DFT results

We ran HSE06 on TiOsTl2 in F-43m and found that its calculated band gap is 0.00 eV. When ZnAsS3 in C2/m (+0.5% biaxial strain in the (001) plane) is calculated with mBJ, the calculated smallest direct gap is 2.591 eV. We ran PBEsol on BaLa2O4 in Fd-3m and found that its volume is 20.1 Å³ per atom. We ran PBEsol on In5Ga2N7 in R3m and found that its elastic constant C44 is 49.76 GPa, its Poisson's ratio (Hill average) is 0.320, its Vickers hardness (empirical estimate) is 8.945 GPa, its longitudinal speed of sound in a polycrystal is 5.768 km/s, its transverse speed of sound in a polycrystal is 2.967 km/s and its elastic Debye temperature is 407.5 K. We ran MACE-MPA-0 (machine-learned potential) on Ca3IrAl3Si2 in P-62m and found that its lowest optical phonon at the zone centre (negative if imaginary) is 105.6 cm⁻¹. When Hf4Ga2CN in P-3m1 (cell parameters taken from Ti4Ga2CN) is calculated with HSE06, the density of states within about 0.2 eV of the Fermi level is 0.231 states/eV per atom. We ran r2SCAN on BaIn2P2 in P6_3/mmc and found that its hole mass (harmonic mean over directions) is 0.126 m_e. When Sc3Ru2Ir in P4/mmm (cell parameters taken from Sc3Ru2Ni) is calculated with r2SCAN, the resistivity from phonons at 300 K (in the basal plane) is 4.751 μΩ cm, the resistivity from phonons at 300 K (along c) is 4.371 μΩ cm, the electron-phonon coupling constant λ is 0.173 and the electrons' mean free path at 300 K is 20.81 nm. When Nb2S5 in C2/m is calculated with LDA (remark: doubtful: it includes the strain energy of another functional's geometry), the formation energy is -0.69 eV per atom. We ran RPA@r²SCAN on BiCrF6 in R-3 and found that its formation energy is -2.64 eV per atom. We ran r2SCAN on Tl2BiAsTe4 in P2/m (remark: doubtful) and found that its hole mass (harmonic mean over directions) is 0.173 m_e. We ran PBEsol on SrMgIn2 in Fm-3m and found that its longitudinal speed of sound in a polycrystal is 3.209 km/s, its transverse speed of sound in a polycrystal is 1.596 km/s and its elastic Debye temperature is 178.4 K. Measurements on unstrained SrWO4 (scheelite, I41/a) find a static permittivity of 8.1 (ceramic, at microwave frequency). We ran r²SCAN+D3(BJ) on scheelite SrWO4 in I41/a (+1.6% uniaxial strain along [110]) and found that its static dielectric constant is 8.7. We ran LDA on C11b Ti2Pd (-2.25% axial strain along [100] at fixed cross-section) and found that its lowest optical phonon at the zone centre (negative if imaginary) is 166.7 cm⁻¹. We ran SCAN0 on Ga3AlAsSb3 in Pmm2 (+2.4% biaxial strain parallel to (100), zero out-of-plane strain) and found that its calculated band gap is 1.16 eV. When HfPt2Ga in P6_3/mmc is calculated with PET-MAD-S 1.6 (machine-learned potential), the elastic constant C44 is 57.30 GPa, the Poisson's ratio (Hill average) is 0.330, the longitudinal speed of sound in a polycrystal is 4.107 km/s, the transverse speed of sound in a polycrystal is 2.067 km/s and the elastic Debye temperature is 268.2 K.